Computed values

Sb2Se2Te, bismuth substitutional on tellurium in a sheet, 1 in 7
functional: HSE06
remark: doubtful: the k-mesh, or the interpolation on it, may be too coarse
calculated largest Eg near the Fermi energy: 0.729 eV
net magnetic moment of the simulation cell (spin only): 1 μB
largest local spin magnetic moment μ_spin: 0.182 μB

In2Ga3Sb5 in #5, neutral indium vacancy, 30-atom cell
functional: r2SCAN
calculated largest Eg near the Fermi energy: 0.347 eV
calculated HOMO-LUMO energy gap ΔEHL: 0.000 eV
measured: undoped Ga0.6In0.4Sb (alloy, F-43m): band gap = 0.4 eV (polycrystal, 300 K, electrical and optical)

Sn3GeSi2N8 in Imm2, Bi substituting for Sn (6-fold site), 1 in 6
functional: PBEsol
calculated largest Eg near the Fermi energy: 0.476 eV
calculated HOMO-LUMO energy gap ΔEHL: 0.000 eV

YGa2N3 in P3m1, Mn substituting for Ga (site 2 of 2), 1 in 8
functional: HSE06
calculated largest Eg near the Fermi energy: 0.843 eV
calculated HOMO-LUMO energy gap ΔEHL: 0.000 eV
net magnetic moment of the simulation cell (spin only): 4 μB
largest local spin magnetic moment μ_spin: 3.482 μB

SiGeO4 in #30, neutral germanium-on-silicon antisite, 24-atom cell
functional: LDA
calculated largest Eg near the Fermi energy: 3.279 eV
calculated HOMO-LUMO energy gap ΔEHL: 3.279 eV

BaO2 in #62, neutral oxygen vacancy (site 1 of 2), 24-atom cell
functional: HSE06+D3(BJ)
calculated largest Eg near the Fermi energy: 4.987 eV
calculated HOMO-LUMO energy gap ΔEHL: 4.987 eV

Zr2IrAuSn2 in #160, neutral gold vacancy, 24-atom cell
functional: PBEsol
calculated largest Eg near the Fermi energy: 0.684 eV
calculated HOMO-LUMO energy gap ΔEHL: 0.000 eV

InGa5Sc2N8 in #111, neutral oxygen at an interstitial site, 32-atom cell
functional: HSE06
calculated largest Eg near the Fermi energy: 2.859 eV
calculated HOMO-LUMO energy gap ΔEHL: 2.859 eV